crystal  symmetry  functional  volume [Å³ per atom]
CdNa₂SiSe₄  I4̄2m  HSEsol  23.2